We ran HSE06 on the B_Si–Mg_Si complex in alpha-quartz SiO2 (P3_221, #154) (charge 0, spin 1/2, about C1 symmetry, nucleus: B with 3 O at 1.35 to 1.38 Å, part of the defect, 3.04 Å from the atom with the most spin) and found that its quadrupole coupling eQVzz/h of ¹¹B is 3.32 MHz, its field-gradient asymmetry η is 0.16 and its net spin on the atom (in its Voronoi cell) is 0.000 electrons.
When C on N's site in h-BN (P63/mmc) (at the measured lattice, charge 0, spin 1/2, about D3h symmetry, nucleus: B with 3 N at 1.44 to 1.45 Å, 3.85 Å from the atom with the most spin, mean of 6 alike) is calculated with r2SCAN on HSE06 geometries, the quadrupole coupling eQVzz/h of ¹¹B is 3.78 MHz and the net spin on the atom (in its Voronoi cell) is 0.000 electrons.